formula; theory; remark; result
the reaction AlF* → Al* + F* on Ru(0001); harmonic transition-state theory on r²SCAN+rVV10//rev-vdW-DF2; the same calculation in rev-vdW-DF2 missed its lab check on barriers; "lg(k_fwd/s⁻¹) at 200 °C -8.1; lg(k_fwd/s⁻¹) at 300 °C -4.5; lg(k_fwd/s⁻¹) at 400 °C -2.0; lg(k_rev/s⁻¹) at 300 °C, site-normalised, unit coverages 10.0; common logarithm of the reaction probability per molecule striking the surface from the gas at 300 °C 0.0"
reaction of adsorbed cyclo[C(CC)CHCHCHCHCH] with adsorbed O to adsorbed cyclo[C(CC)CCHCHCHCH] and OH on Mo(111); harmonic transition-state theory on rev-vdW-DF2; this method missed its lab check on barriers; "log10 of the forward reaction rate per site in s⁻¹ at unit coverages and 200 °C 1.4; log10 of the forward reaction rate per site in s⁻¹ at unit coverages and 300 °C 3.5; log10 of the forward reaction rate per site in s⁻¹ at unit coverages and 400 °C 4.9; lg(k_rev/s⁻¹) at 300 °C, site-normalised, unit coverages 5.7"